rev-vdW-DF2//r²SCAN+rVV10 run on bare (100) face of TiN, reaction [C2H2N3]* + MoO2Cl2 → Cl* + [C2H2N3]MoO2Cl* at a full inhibitor layer of 1,2,4-triazole (bound by triazole → C2H2N3* + ½ H2; 5.6 per nm²), less one molecule per cell,, 1.78 nm² periodic slab model (remark: not checked against measurements; in the adsorbed product the ligand only bridges to the surface) finished: reaction energy (from the separated reactants to the adsorbed products) = -1.98 eV
RPBE//rev-vdW-DF2 run on C–H bond scission of adsorbed CH to C* and H* on Ru(10-11) (remark: not checked against measurements) finished: reaction energy (each species adsorbed separately) = -0.03 eV